Calculated properties

| compound | space group | system | theory | remark | result |
|---|---|---|---|---|---|
| gas-phase ligand exchange via proton transfer WCl5 + (CH3)3CNH2 → W((CH3)3CNH)Cl4 + HCl | - | - | PBE0-D3(BJ)//ωB97X-D3(BJ) | the same calculation in ωB97M-V missed its lab check on transition metals' reaction enthalpies; strong spin-orbit coupling is left out | molar reaction enthalpy Δ_rH at T = 298 K -30.9 kJ/mol |
| clean Si(001)-2×1 | - | band of the bend of SiH bonded to three Si (2 modes per cell) at the reacting site after the step GeH4(g) → GeH3* + H* (at neighbouring atoms of two dimers in one row (bare Si and bare Ge)), 2.4 nm² cell | DFT-PBEsol | not checked against measurements; the product may have lower forms | IR intensity per cell with the field normal to the surface 0.1 km/mol |
| amorphous SiO2 with 4.1×10¹⁴ OH/cm² | - | reaction Ru(chd)(CO)3 → Ru(chd)(CO)2* + CO (Ru(chd)(CO)3 = tricarbonyl(1,3-cyclohexadiene)ruthenium) at a full inhibitor layer of acetic acid (bound by AcOH + OH* → C2H3O2* + H2O; 3.4 per nm²), lateral cell area 1.45 nm², under 10 Pa of gas | transition-state theory on ωB97M-V//r2SCAN+rVV10 | not checked against measurements; one patch of a glass that a learned potential made; the slab has a lower form; with estimated vibrations | log10(net TOF / s⁻¹) at 150 °C, without competing reactions -9.1; log10(net TOF / s⁻¹) at 250 °C, without competing reactions -7.4; log10(net TOF / s⁻¹) at 350 °C, without competing reactions -6.2 |
| fluorine incorporated in place of oxygen in an amorphous oxide of In, Ga and Zn in the atomic ratio 5:1:6 | - | on a fourfold-coordinated O site with Zn (2.02, 2.03 Å) and In (2.17, 2.19 Å) neighbors in the defect-free host | DD-PBE0 | a learned potential made the glass; not checked against measurements; one site in one model | reaction energy ΔE for V_O (charge 0) + ½F2 → filled site (charge +1) with E_F at the conduction band minimum (negative if favourable) -4.39 eV; reaction energy ΔE for V_O (charge +2) + ½F2 → filled site (charge +1) with E_F at the conduction band minimum (negative if favourable) -4.43 eV |
| ZrN | Fm-3m | self-supporting film (orientation (110), thickness 0.65 nm), thickness 4 ML, temperature 300 K, current direction [001] | PBEsol on rescaled r2SCAN geometries | not checked against measurements; functionals differ widely on its moments | ballistic electrical conductance per unit width with a rigid -0.2 eV shift of the Fermi level 5.51 G₀/nm; ballistic electrical conductance per unit width with a rigid -0.1 eV shift of the Fermi level 4.96 G₀/nm; ballistic electrical conductance per unit width with a rigid +0.1 eV shift of the Fermi level 4.64 G₀/nm; ballistic electrical conductance per unit width with a rigid +0.2 eV shift of the Fermi level 5.86 G₀/nm |
| a shorted capacitor of polar (Pca21) Hf0.5Zr0.5O2 (111) between Ru(0001) electrodes | - | 6 cation planes thick, ordered alloy, hcp Ru strained to fit the film, abrupt single-domain model, polarization counted from cubic fluorite, with 1/2 O removed and 1/2 N added for each outermost cation at its top interface, polarized toward the top interface, planes counted from the interface that the polarization points away from | r2SCAN+rVV10 | not checked against measurements | DOS at the Fermi level in cation layer 1 0.084 per eV per cation; DOS at the Fermi level in cation layer 2 0.0049 per eV per cation; DOS at the Fermi level in cation layer 3 0.00026 per eV per cation; DOS at the Fermi level in cation layer 4 0.00027 per eV per cation; DOS at the Fermi level in cation layer 5 0.0060 per eV per cation; DOS at the Fermi level in cation layer 6 0.095 per eV per cation |
| reaction of H3PO4 with Si(OSiH3)3–OSiH3 (model compound for SiO2) that cleaves the Si–O linkage in aqueous solution | - | with 3 extra explicit water molecules and 1 M etchant, via an associative route | ωB97M-V/SMD//B3LYP-D4 | this method missed its lab check; the change with temperature is unreliable | Gibbs free energy of activation ΔG‡ at 80 °C for the greatest climb from the reactants or any previously reached minimum 90.7 kJ/mol; log10 of the per-bond transition state theory rate in s⁻¹ at 80 °C in 1 M etchant -0.5; Gibbs free energy of activation ΔG‡ at 160 °C for the greatest climb from the reactants or any previously reached minimum 111.1 kJ/mol; log10 of the per-bond transition state theory rate in s⁻¹ at 160 °C in 1 M etchant -0.4 |
| amorphous indium-gallium oxide (1:1 In:Ga) | - | O atom (bonded to 2 In and 1 Ga; 3.46 Å from the defect) at interstitial H (charge -1; as H on metal; nearest metals Ga at 1.6 Å, In at 1.8 Å, Ga at 3.3 Å, In at 3.3 Å and In at 3.5 Å) | DFT-r2SCAN | such values missed their lab check; a learned potential made the glass; usually not the lowest form at this charge; includes a lasting rearrangement of the glass | C_Q(¹⁷O) 5.12 MHz; quadrupolar asymmetry 0.19 |
| Ir(CH2CHCH2)(CO)2* → Ir(CO)2* + CH2CHCH2* on Si-terminated IrSi(011) (b < a < c) | - | - | rev-vdW-DF2 | this method puts whole depositions too far uphill | reaction energy E_rxn, non-interacting separate adsorbates -0.82 eV |
| Si(CH3)3_ads on iridium (111) | - | - | RPBE//rev-vdW-DF2 | the same calculation in rev-vdW-DF2 missed its lab check | formation energy referenced to gas-phase CH4, SiH4 and H2 0.61 eV |
| aqueous-phase deprotonation reaction [In(C5H7O2)(H2O)4]²⁺ → [In(C5H7O2)(OH)(H2O)3]⁺ + H⁺ | - | ligand, in any protonation state: acetylacetonate | DLPNO-CCSD(T)/CBS//B3LYP-D4 plus ωB97M-V/SMD solvation with no outer waters and a literature proton hydration energy | the same calculation in ωB97M-V/SMD missed its lab check; the method's mean absolute error on like measurements is 4.4 log units; a structure keeps a stray imaginary mode | negative base-10 logarithm of the acid dissociation constant at 25 °C 1.3 |
| gas-phase dissociation SnMe2I → SnMeI + CH3 | - | - | CCSD(T)//ωB97X-D3(BJ) | not checked against measurements | bond dissociation energy D_0 1.37 eV |